First-principles data

GGA-PBEsol gives cation-codoped polar orthorhombic HfO2 containing Sr (3.12% of cation sites) and Ta (6.25% of cation sites) (stress-free, one quasi-random Hf29Ta2SrO64 cell, single domain, axis 1 the long one and 3 along the polarization as counted from fluorite) (remark: not checked against measurements) a C44 of 88 GPa, a C55 of 88 GPa and a C66 of 129 GPa.
r2SCAN+rVV10 predicts that praseodymium-doped Hf0.5Zr0.5O2 in the polar Pca2_1 phase, Pr on 12.5% of cation sites with compensating V_O on 3.12% of O sites (stress-free, one quasi-random Hf14Zr14Pr4O62 cell, single domain, axis 1 the long one and 3 along the polarization as counted from fluorite) (remark: not checked against measurements) has a C44 of 75 GPa, a C55 of 60 GPa and a C66 of 96 GPa.